Calculated properties

r²SCAN+rVV10 predicts that the phosphorus interstitial in tetragonal SnO has a distance between P and its nearest neighbor Sn in the -1 charge state of 2.31 Å.